With PBE, we obtain for Y₄Fe₉Ge₂Si₃ in R-3m a largest local spin magnetic moment μ_spin of 1.760 μ_B.
Calculations on Sn₂OF₂ in C2/m (-1.5% [001] uniaxial strain) with HSE06@PBE yield a calculated min. direct gap of 3.355 eV.